Mo₃Ru₅ (space group P-6m2), (11-20)-oriented surface, thickness t = 6.8 Å
functional: r²SCAN
surface energy σ: 2.97 J m⁻²

Mo10Si5P (space group C2), neutral Mo-on-Si antisite (next to 10 Mo), 32-atom cell, from the pure elements
functional: GGA-PBEsol
energy of formation: 2.02 eV

Ba₄AgZn (space group P4/mmm), Mg incorporated on the Zn sublattice (MgZn), substitution level 1/4
functional: HSE
substitution energy: 0.35 eV

TiTeSe2 (space group Pm)
functional: LDA
remark: doubtful: it includes the strain energy of another functional's geometry
alloy formation enthalpy from the P21/m parent compounds TiSe₃ and TiTe₃: -1.820 meV per atom

Pd₆Ag₂Cu₃ (space group R-3m), Cd incorporated on the Pd sublattice (CdPd) (next to 3 Ag and 9 Pd), 16.7% Cd substitution
functional: GGA-PBEsol
density of states within about 0.4 eV of the Fermi energy: 0.593 states/eV per atom

Ca2PtAuN (space group P4/mmm), C substituting for N, 1 in 8
functional: r²SCAN
a: 5.012 angstrom
c-axis length: 3.852 angstrom
⟨dNN⟩ (dopant site, 2-fold coordination): 1.859 angstrom
per-atom volume change ΔV/V0: 0.720 %

MnZnF₄ (space group P2₁/c), (010)-oriented surface, thickness t = 9.6 Å
functional: GGA-PBEsol
remark: not the ground state
surface energy σ: 0.50 J m⁻²

TaNbNi (space group Fddd), (100)-oriented surface, thickness t = 6.3 Å
functional: r²SCAN
work function Φ: 4.33 eV

Ag₃Hg₂In₃Te₈ (space group P-4)
functional: HISS
mean atomic volume: 33.9 Å3/atom

MnPdAl₂ (space group P4/mmm), (110)-oriented surface, thickness t = 4.0 Å
functional: r²SCAN
magnetization M: 0.87 μB per atom

RhPt3 (space group R-3m), (11-20) surface, 6.9 Å film
functional: r²SCAN
density of states within about 0.2 eV of the Fermi energy: 1.705 states/eV per atom

Pt4Au, (101) film, about 10 Å thick ({531} on the underlying cubic axes), with Cu for the outermost Pt
functional: r²SCAN
density of states within about 0.2 eV of the Fermi energy: 1.075 states/eV per atom